formula & space group & case & functional & density of states N(E) averaged over approximately E$_F$ ± 0.4 eV [states/eV per atom] \\
\hline
SnGe3 & P3m1 & neutral Ge vacancy (next to 1 Ge and 3 Sn), 36-atom cell & DFT (PBE) & 0.218 \\